{"compound": "Rh2Cu", "space_group": "#164", "method": "HSEsol", "mean density of states in a window of roughly ±0.4 eV centred on E_F [states/eV per atom]": 0.752}
{"compound": "Mn4Al3GaGe4", "space_group": "#107", "method": "SOGGA", "atomic volume [Å³ per atom]": 14.3}
{"compound": "KPrO2", "space_group": "R-3m", "method": "PBEsol", "net spin moment [Bohr magnetons per atom]": 0.50}
{"compound": "MgLa2VO6 (11-20)", "space_group": "#148", "system": "8.3 Å film", "method": "PBEsol", "calculated band gap [eV]": 0.00}
{"compound": "LaSe2", "space_group": "#12", "system": "Sb incorporated on the Se sublattice (next to 4 La and 1 Se), 1 in 16", "method": "r2SCAN", "remark": "doubtful: the cells may differ in a second way, such as a distortion that only some of them made, so their differences needn't come from the stated change", "substitutional energy [eV]": 2.14}
{"compound": "FePt5", "space_group": "#189", "method": "PBEsol", "mean density of states in a window of roughly ±0.2 eV centred on E_F [states/eV per atom]": 1.011, "electron spin polarization in an energy window around E_F [%]": 1.70, "isotropic shear modulus μ (Hill approximation) [GPa]": 77.91, "E_VRH [GPa]": 212.8, "C11 [GPa]": 387.4, "C12 [GPa]": 204.2}
{"compound": "Pd4Cu (110)", "space_group": "#139", "system": "5.8 Å film", "method": "HSE06", "remark": "doubtful", "mean density of states in a window of roughly ±0.2 eV centred on E_F [states/eV per atom]": 0.635}
{"compound": "Cs3K2AuAs2", "system": "film with its surfaces parallel to the (11-20) planes, about 9 Å thick (on the ordered crystal's own axes), with Ag for the outermost Au", "method": "rev-vdW-DF2", "VBM depth below vacuum [eV]": 2.71}
{"compound": "InGaSeTe", "space_group": "#156", "system": "neutral O interstitial, 36-atom cell, from the pure elements", "method": "PBEsol", "remark": "doubtful: it includes the strain energy of another functional's geometry", "defect formation enthalpy ΔH_f [eV]": -1.76}
{"compound": "Hf7TaC6N2", "space_group": "#8", "system": "neutral C-site vacancy (site 4 of 6), 48-atom cell", "method": "r2SCAN", "avg. 1NN radial relaxation around the defect (+ outward, − inward) [Å]": 0.119, "maximum change in position of a host atom [Å]": 0.161}
{"compound": "MgSc2Sn", "space_group": "#123", "system": "Cd incorporated on the Sn sublattice, 1 in 8", "method": "PBEsol", "mean density of states in a window of roughly ±0.4 eV centred on E_F [states/eV per atom]": 0.945}
{"compound": "CsK3Li2Sb2", "space_group": "Pm", "method": "PBEsol", "atomic volume [Å³ per atom]": 36.5}